Q: What does r2SCAN, with a core hole give for LaYPd₂Si₆ (P4mm) (element: Pd)?
A: The average Pd 3d5/2 binding energy (core-hole method) is 337.80 eV and the range of Pd 3d5/2 core-level binding energies across sites is 0.20 eV.

Task: estimate the r2SCAN, with a core hole result for LaPdAl₃ (I4mm) (element: Pd).
Answer: average Pd 3d5/2 binding energy (core-hole method) 336.86 eV and range of Pd 3d5/2 core-level binding energies across sites 0.00 eV